Computed values

With DD-r2SCAN, we obtain for a pair made of a substitutional Fe impurity at the Ga site and a substitutional Si impurity at the Ga site in GaN (lowest formation energy configuration for each q) (remark: not checked against measurements) a relaxation volume (charge 0) of -2.5 Å³, a slope of the formation energy with tensile biaxial strain in the (001) plane (charge 0) of 36 meV/%, a slope of the formation energy with tensile strain under uniaxial stress along [100] (charge 0, minimum over orientations) of -5 meV/% and a slope of the formation energy with tensile strain under uniaxial stress along [100] (charge 0, maximum over orientations) of 26 meV/%.

Calculations on a N-on-B antisite in c-BN (total magnetic moment 0 μB for q = 0 and 1 μB for q = -1) with DFT-HSE06 (remark: a lower electronic state was found; other motions may carry the capture; from an extrapolated curve; such barriers missed their lab check, and real ones can be far lower) yield a Marcus capture barrier (hole capture at charge -1) of 0.76 eV.

Calculations on a pair made of a substitutional N impurity at the O site and a missing Al atom in theta-Al2O3 (charge +3, spin 1/2, on the Al site with 4 O at a mean 1.77 Å and the O site with 3 Al at a mean 1.83 Å, about Cs symmetry, nucleus: Al with 6 O at 1.82 to 2.17 Å, 3.08 Å from the atom with the most spin) with PBEsol on HSE06 geometries yield a quadrupole coupling eQVzz/h of ²⁷Al of 4.47 MHz and a net spin on the atom (in its Voronoi cell) of 0.004 electrons.

Calculations on Hhfac adsorbed on Al/Cu-terminated η2-CuAl(001) (axes b < c < a) (Hhfac: hexafluoroacetylacetone (enol)) with detailed balance with unit sticking on RPBE//rev-vdW-DF2 (remark: the same calculation in rev-vdW-DF2 missed its lab check on binding energies) yield a log10 of the desorption rate constant in s⁻¹ (200 °C) of 3.7, a log10 of the desorption rate constant in s⁻¹ (300 °C) of 6.4 and a log10 of the desorption rate constant in s⁻¹ (400 °C) of 8.2.

Calculations on the aqueous half-reaction [Cu(NH3)(H2O)5]³⁺ + e⁻ ⇌ [Cu(NH3)(H2O)4]²⁺ + H2O with ωB97M-V/C-PCM//B3LYP-D4 with no outer waters and a literature proton hydration energy (remark: the same calculation in ωB97M-V/SMD missed its lab check) yield a standard reduction potential vs SHE of 4.02 V.

With r2SCAN+rVV10, we obtain for tetragonal P4mm PbTiO3 (001) grown on a SrO-terminated SrRuO3(001) bottom electrode and capped with an Al(001) top electrode, in short circuit (17 cation planes thick, ending in TiO2, cubic perovskite SrRuO3 and fcc Al strained to fit the film, abrupt single-domain model, polarized away from the top interface, reached by spontaneous reversal from the opposite polarity, at the interface that the polarization points away from) (remark: not checked against measurements; an electrode reconstructed; the film reconstructed here) an areal density of contacts from the film's O to the electrode's Al of 13.3 per nm², a shortest length of contacts from the film's O to the electrode's Al of 1.84 Å, a mean length of contacts from the film's O to the electrode's Al of 1.84 Å, an areal density of contacts from the film's Ti to the electrode's Al of 26.6 per nm², a shortest length of contacts from the film's Ti to the electrode's Al of 3.00 Å and a mean length of contacts from the film's Ti to the electrode's Al of 3.00 Å.

With PBEsol ΔSCF on HSE06 geometries, we obtain for an O atom (bonded to 4 Al at 1.87 to 2.20 Å; 4.7 Å from the defect's centre; 4.0 Å into the amorphous Al2O3 from the interface at the C face (000-1) of 4H-SiC) at an O vacancy (charge +2; 1.8 Å into the amorphous Al2O3 from the interface at the C face (000-1) of 4H-SiC) in a stack of Al2O3 film on (0001)-oriented 4H-SiC (remark: atoms' shifts narrowly missed their lab check; one small model of the interface; includes a wider rearrangement of the stack; atoms move off their sites) a core-level O 1s binding-energy shift (relative to the mean line inside the amorphous Al2O3 without the defect) of 1.60 eV, an initial-state part of the O 1s shift (relative to the mean line inside the amorphous Al2O3 without the defect) of 2.05 eV and a final-state (screening) part of the O 1s shift (relative to the mean line inside the amorphous Al2O3 without the defect) of -0.45 eV.

Calculations on the third transition state in the aqueous cleavage of the Si-N bond of Si(NH2)2(OH)-N(SiH3)2 (a cluster model of silicon nitride) by HF with H3PO4 (3 further explicit waters, etchant at 1 mol/L, its parts already together, associative path; at this point: Si-F forms and 2 H transfers) with ωB97M-V/SMD//B3LYP-D4 yield a Si-N Wiberg bond order (bond to the leaving group) of 0.70, an intrinsic atomic orbital charge on the central Si of 1.79 e, an intrinsic atomic orbital charge on the leaving N of -1.33 e and a Si-F Wiberg bond order (forming bond) of 0.11.

With RPBE//r2SCAN+rVV10, we obtain for β-Si3N4(10-10) carrying NH2 at 4.5 per nm² and NH at 4.5 per nm², with 0.8 NH2 per nm² converted to F (1.32 nm² supercell) a shift of the vacuum level from the unmodified surface (against the potential deep in the slab) of 0.21 eV.

Calculations on diffusion of the pair of substitutional Mg and a vacancy on Si sites along the (131) twin boundary in C54 TiSi2 (with a the shortest axis and c the longest) with DFT-PBEsol (remark: not checked against measurements) yield a segregation energy from the same defect in bulk TiSi2 (negative if bound) of -1.82 eV.

With HSE06 on r2SCAN geometries, we obtain for a Zn atom (bonded to 4 O; 3.06 Å from the defect) at an O vacancy with one H 2.5 Å away (charge -1; as H on metal; the missing O was bonded to 2 In and 2 Zn; the metals nearest to the vacant site are In at 1.7 Å, Zn at 1.8 Å, In at 2.1 Å, Zn at 2.3 Å and Ga at 3.4 Å) in low-density amorphous InGaZnO4 (5.24 g/cm³) (remark: such values missed their lab check; a learned potential made the glass; it may ionize in a larger cell; metals trap two of the electrons, and in HSE06 such forms are almost never as stable as charge +1) a quadrupole coupling C_Q of ⁶⁷Zn of -11.2 MHz.

With DFT-r2SCAN, we obtain for a Ga atom (bonded to 5 O; to 4 O without the defect; 3.12 Å from the defect) at an O vacancy (charge +2; the missing O was bonded to 3 Ga; nearest metals Ga at 1.6 Å, Ga at 2.4 Å, Ga at 3.1 Å, In at 3.3 Å and Ga at 3.6 Å) in indium gallium oxide (amorphous, 1 In per 5 Ga) (remark: such values missed their lab check; a learned potential made the glass; includes a lasting rearrangement of the glass) a quadrupole coupling C_Q of ⁷¹Ga of -25.0 MHz and a field-gradient asymmetry η of 0.53.